Computed values

Calculations on the step SiCl* + H* → HCl* + Si* on the (321) facet of Mo with harmonic transition-state theory on r²SCAN+rVV10//rev-vdW-DF2 (remark: the same calculation in rev-vdW-DF2 missed its lab check on barriers; the barrier may be far too high, as the path may not begin at the reactant's lowest pose; probably too high; only an estimate, as no saddle converged) yield a log10 of the forward rate constant in s⁻¹ (200 °C, per site at unit coverages) of -5.1, a log10 of the forward rate constant in s⁻¹ (300 °C, per site at unit coverages) of -1.6, a log10 of the forward rate constant in s⁻¹ (400 °C, per site at unit coverages) of 0.8 and a log10 of the backward rate constant in s⁻¹ (300 °C, per site at unit coverages) of 11.1. With harmonic transition-state theory on rev-vdW-DF2, we obtain for the surface dissociation step AlClI* + * → AlI* + Cl* on Al/Rh-terminated RhAl(110) (remark: this method missed its lab check on barriers; a pose with a barely broken bond is lower; a lower path, on which other bonds change too, may exist) a log10 of the forward rate constant in s⁻¹ (200 °C) of 6.5, a log10 of the forward rate constant in s⁻¹ (300 °C) of 7.5 and a log10 of the forward rate constant in s⁻¹ (400 °C) of 8.2. With harmonic transition-state theory on rev-vdW-DF2, we obtain for the surface reaction cyclo[C(CHCH)CH(O)CHCHCHCH](ads) → cyclo[C(CHC)CH(O)CHCHCHCH](ads) + H(ads) on Ru(10-11) (remark: this method missed its lab check on barriers) a log10 of the forward rate constant in s⁻¹ (200 °C) of 9.5, a log10 of the forward rate constant in s⁻¹ (300 °C) of 10.2, a log10 of the forward rate constant in s⁻¹ (400 °C) of 10.7 and a log10 of the backward rate constant in s⁻¹ (300 °C, per site at unit coverages) of 5.7. With harmonic transition-state theory on RPBE//rev-vdW-DF2, we obtain for scission of surface-bound Ir(C2H4)2 into surface-bound Ir(C2H4) and C2H4 on Ir(111) a log10 of the forward rate constant in s⁻¹ (200 °C) of 9.4, a log10 of the forward rate constant in s⁻¹ (300 °C) of 9.9, a log10 of the forward rate constant in s⁻¹ (400 °C) of 10.2 and a log10 of the backward rate constant in s⁻¹ (300 °C, per site at unit coverages) of 7.2. With harmonic transition-state theory on rev-vdW-DF2, we obtain for breakdown of CNH2 already adsorbed on rhodium (111) into NH2* and adsorbed C (remark: this method missed its lab check on barriers) a log10 of the forward rate constant in s⁻¹ (200 °C) of -6.4, a log10 of the forward rate constant in s⁻¹ (300 °C) of -3.2, a log10 of the forward rate constant in s⁻¹ (400 °C) of -0.9 and a log10 of the backward rate constant in s⁻¹ (300 °C, per site at unit coverages) of 0.9. With harmonic transition-state theory on rev-vdW-DF2, we obtain for the reaction AlCpCl* → AlCl* + (Cp)* on Al-terminated RuAl(100) (remark: this method missed its lab check on barriers; no saddle, and the path may rise further) a log10 of the forward rate constant in s⁻¹ (200 °C) of 9.5, a log10 of the forward rate constant in s⁻¹ (300 °C) of 9.9, a log10 of the forward rate constant in s⁻¹ (400 °C) of 10.2 and a log10 of the backward rate constant in s⁻¹ (300 °C, per site at unit coverages) of 9.4. With harmonic transition-state theory on RPBE//rev-vdW-DF2, we obtain for dissociation of adsorbed CH2C into CHC* and H* on Si-terminated NiSi2(111) a log10 of the forward rate constant in s⁻¹ (200 °C) of 0.7, a log10 of the forward rate constant in s⁻¹ (300 °C) of 3.1, a log10 of the forward rate constant in s⁻¹ (400 °C) of 4.8 and a log10 of the backward rate constant in s⁻¹ (300 °C, per site at unit coverages) of 7.6. Calculations on SiH2I(ads) → SiHI(ads) + H(ads) on NiSi(010) (Ni/Si termination, b < a < c) with harmonic transition-state theory on RPBE//rev-vdW-DF2 (remark: the barrier may be too low, as DFT didn't follow the whole path) yield a log10 of the forward rate constant in s⁻¹ (200 °C) of 9.3, a log10 of the forward rate constant in s⁻¹ (300 °C) of 9.9, a log10 of the forward rate constant in s⁻¹ (400 °C) of 10.4 and a log10 of the backward rate constant in s⁻¹ (300 °C, per site at unit coverages) of 4.8. With harmonic transition-state theory on rev-vdW-DF2, we obtain for CH3N(C)CH2CH2N* → CH3NCH2CH2N* + C* on Al/Ni-terminated NiAl(110) (remark: this method missed its lab check on barriers) a log10 of the forward rate constant in s⁻¹ (200 °C) of 0.7, a log10 of the forward rate constant in s⁻¹ (300 °C) of 2.8, a log10 of the forward rate constant in s⁻¹ (400 °C) of 4.3 and a log10 of the backward rate constant in s⁻¹ (300 °C, per site at unit coverages) of 3.9. Calculations on the reaction Al(CH3O)(CH3)* → Al(CH3)* + CH3O* on Al-terminated Al3Ta(110) with harmonic transition-state theory on r²SCAN+rVV10//rev-vdW-DF2 (remark: the same calculation in rev-vdW-DF2 missed its lab check on barriers) yield a log10 of the forward rate constant in s⁻¹ (200 °C) of 3.2, a log10 of the forward rate constant in s⁻¹ (300 °C) of 4.8, a log10 of the forward rate constant in s⁻¹ (400 °C) of 5.9 and a log10 of the backward rate constant in s⁻¹ (300 °C, per site at unit coverages) of 10.6. Calculations on the elementary step Al(CH3)Br2* → Al(CH3)Br* + Br* on the Al-terminated (110) surface of γ-TiAl with harmonic transition-state theory on r²SCAN+rVV10//rev-vdW-DF2 (remark: the same calculation in rev-vdW-DF2 missed its lab check on barriers; the slab's lower magnetic state isn't used) yield a log10 of the forward rate constant in s⁻¹ (200 °C) of 11.1, a log10 of the forward rate constant in s⁻¹ (300 °C) of 11.4, a log10 of the forward rate constant in s⁻¹ (400 °C) of 11.6, a log10 of the backward rate constant in s⁻¹ (300 °C, per site at unit coverages) of 12.0 and a log10 of the reaction probability per collision from the gas (300 °C) of 0.0. Calculations on the reaction SiHF3* → SiHF2* + F* on Si-terminated IrSi(011) (axes b < a < c) with harmonic transition-state theory on optB88-vdW//rev-vdW-DF2 (remark: the same calculation in rev-vdW-DF2 missed its lab check on barriers; the path may rise further; only an estimate, as no saddle converged; further bonds break past the saddle) yield a log10 of the forward rate constant in s⁻¹ (200 °C) of 10.3, a log10 of the forward rate constant in s⁻¹ (300 °C) of 10.6, a log10 of the forward rate constant in s⁻¹ (400 °C) of 10.7, a log10 of the backward rate constant in s⁻¹ (300 °C, per site at unit coverages) of 0.5 and a log10 of the reaction probability per collision from the gas (300 °C) of -2.1.